Computed values

Calculations on Cd2Sb2AsI (No. 15) with a fit to the RPA's screening (on r2SCAN's bands) yield an inverse range of the screening of 1.17 Å⁻¹. Calculations on cubic perovskite BaSnO3 with a fit to the RPA's screening (on r2SCAN's bands) yield an inverse range of the screening of 1.43 Å⁻¹. With a fit to the RPA's screening (on r2SCAN's bands), we obtain for Sr2Mg3Se5 (No. 10) an inverse range of the screening of 1.16 Å⁻¹. Calculations on Be2P2O7 (No. 62) with a fit to the RPA's screening (on r2SCAN's bands) yield an inverse range of the screening of 1.42 Å⁻¹. With a fit to the RPA's screening (on r2SCAN's bands), we obtain for Zr2Ru3OsSi2 (No. 160) an inverse range of the screening of 1.54 Å⁻¹. With a fit to the RPA's screening (on r2SCAN's bands), we obtain for Na2Be5O6 (No. 115) an inverse range of the screening of 1.45 Å⁻¹. Calculations on Sr2Ag2SeSF2 (No. 129) with a fit to the RPA's screening (on r2SCAN's bands) yield an inverse range of the screening of 1.33 Å⁻¹. With a fit to the RPA's screening (on r2SCAN's bands), we obtain for Si2As2H7 (P-1) an inverse range of the screening of 1.11 Å⁻¹. Calculations on KNaHfGeO5 (No. 4) with a fit to the RPA's screening (on r2SCAN's bands) yield an inverse range of the screening of 1.36 Å⁻¹. With a fit to the RPA's screening (on r2SCAN's bands), we obtain for K4Ti3S14 (No. 15) an inverse range of the screening of 1.21 Å⁻¹. With a fit to the RPA's screening (on r2SCAN's bands), we obtain for BeGaAlGeN4 (No. 82) an inverse range of the screening of 1.44 Å⁻¹. With a fit to the RPA's screening (on r2SCAN's bands), we obtain for Li2AcInSe4 (No. 40) an inverse range of the screening of 1.18 Å⁻¹. Calculations on SrTaOF5 (No. 59) with a fit to the RPA's screening (on r2SCAN's bands) yield an inverse range of the screening of 1.39 Å⁻¹. With a fit to the RPA's screening (on r2SCAN's bands), we obtain for K2Ba3Hf2O5ClF5 (P4/nmm) an inverse range of the screening of 1.36 Å⁻¹. With a fit to the RPA's screening (on r2SCAN's bands), we obtain for KCuHfS3 (No. 63) an inverse range of the screening of 1.29 Å⁻¹. Calculations on SrPbIn2Ge8N14 (P-4) with a fit to the RPA's screening (on r2SCAN's bands) yield an inverse range of the screening of 1.39 Å⁻¹. With a fit to the RPA's screening (on r2SCAN's bands), we obtain for Li4Al3Sb2Te2I3 (No. 119) an inverse range of the screening of 1.10 Å⁻¹. With a fit to the RPA's screening (on r2SCAN's bands), we obtain for ZnBeS2 (No. 26) an inverse range of the screening of 1.31 Å⁻¹. Calculations on Pb5Hf4ZrO15 (No. 160) with a fit to the RPA's screening (on r2SCAN's bands) yield an inverse range of the screening of 1.36 Å⁻¹. With a fit to the RPA's screening (on r2SCAN's bands), we obtain for AgBiS2 (R-3m) an inverse range of the screening of 1.28 Å⁻¹. With a fit to the RPA's screening (on r2SCAN's bands), we obtain for arsenopyrite-type RuSbS an inverse range of the screening of 1.39 Å⁻¹. Calculations on Cs3Bi7O9Te3 (P-3) with a fit to the RPA's screening (on r2SCAN's bands) yield an inverse range of the screening of 1.11 Å⁻¹. With a fit to the RPA's screening (on r2SCAN's bands), we obtain for chalcopyrite ZnSiN2 an inverse range of the screening of 1.47 Å⁻¹. Calculations on MgZnSi2P4 (No. 82) with a fit to the RPA's screening (on r2SCAN's bands) yield an inverse range of the screening of 1.22 Å⁻¹.